DFT results

Compound; Symmetry; Theory; Calculated ΔEg (smallest vertical gap minus band gap, GLLB-SC) [eV]
SnHfO4; Cmmm, #65; GLLB-SC; 0.00
TlYP2Se6; P21; GLLB-SC; 0.19